rhombohedral ZnInGaO$_{4}$ in R3m, Er dopant on a Zn site (Er$_{Zn}$), ordered approximant, 1e20 defects/cc, each with charge +1, excl. free-carrier scattering, directional avg. by r2SCAN + T-matrix and Boltzmann transport (remark: this method missed its lab check on dopants that give free carriers; the real, disordered material conducts heat much less well) → phonon thermal conductivity at 300 K with the defect's mass mismatch but unchanged force constants 20.0 W/m·K
amorphous SiO$_{2}$ surface carrying 4.1 × 10¹⁴ OH/cm², band of the antisymmetric C-H stretch of CH3 bonded to N (mixed with the symmetric C-H stretch of CH3 bonded to C; 7 modes per cell) at the reacting site after the step O-H* + Hf(NEtMe)4 → O-Hf(NEtMe)3* + HNEtMe, supercell cross-section 1.5 nm² by r2SCAN+rVV10 (remark: one small patch, and a learned potential made the glass; the product may have lower forms) → bond length averaged over the stretching bonds 1.097 Å, Cartesian spring constant between the bonded atoms along the internuclear axis 28.5 eV/Å², participation of the named motion in the band 80 %
Ru(0001) + adatom, added Ru atom (originally bonded to 3 Ru) carrying 3 hfac, 1.57 nm^2 surface supercell by r2SCAN+rVV10 (remark: crowded by its periodic images; its electronic state is in doubt) → Bader partial charge on the ruthenium atom 1.18 e, total net charge on the ligands (Bader) -3.78 e, outward displacement of the Ru atom 0.41 Å, shortest surface bond of the Ru atom 2.59 Å, residual coordination number of the Ru atom to the surface 2
diamond cubic Si in Fd-3m, interstitial Mo, charge +1, spin 1/2, about C3v symmetry, nucleus: Si with 4 Si at 2.34 to 2.39 Å and 1 Mo at 2.49 Å, 2.49 Å from the atom with the most spin by r2SCAN on HSE06 geometries (remark: sensitive to the k-mesh) → local spin population from Voronoi analysis -0.001 electrons
non-crystalline HfO$_{2}$ with 6.7 surface OH groups per square nanometer, reaction O-H* + Ru(EtCp)2 → O-Ru(EtCp)* + EtCpH (Ru(EtCp)2 = bis(ethylcyclopentadienyl)ruthenium) at a full inhibitor layer of butylphosphonic acid (bound by BuPO3H2 + OH* → PC4H10O3* + H2O; 3.3 per nm²), less one molecule per cell,, supercell area 1.19 nm², p$_{gas}$ = 10 Pa by transition-state theory on ωB97M-V//r2SCAN+rVV10 (remark: not checked against measurements; an unconfirmed saddle; one patch of a glass that a learned potential made; with estimated vibrations) → activation energy of the reaction from the adsorbed state, from the local Arrhenius slope at 250 °C 2.34 eV, common logarithm of the forward reaction rate coefficient (per second, from the adsorbed state) at 250 °C -10.3, log10(k_−1/s⁻¹) for the reverse step at 250 °C 11.5, log10 of the reaction probability at 250 °C -15.1
subsurface interstitial B in stepped Mo(321), 1.8 B atoms/nm², lowest-energy site 2.15–4.3 Å below the surface by r2SCAN+rVV10 on rescaled rev-vdW-DF2 geometries (remark: the same calculation in rev-vdW-DF2 missed its lab check on pure metals) → absorption energy of B relative to BH$_{3}$(g) − 3/2 H$_{2}$(g) (negative = exothermic) 0.55 eV, energy with respect to surface-adsorbed B 1.86 eV